First-principles data

cubic Cu [Fm-3m, no. 225], (111) cleavage through a layer of substitutional Si on Cu sites, 4.52 Si per nm² or 1 per 4 primitive cells of the plane, neutral cell, cut between atomic planes 2.06 Å apart, with Si on the relaxed surface after cleaving; r2SCAN; E$_{vac}$ − E$_{F}$ (of the face with Si) 4.8 eV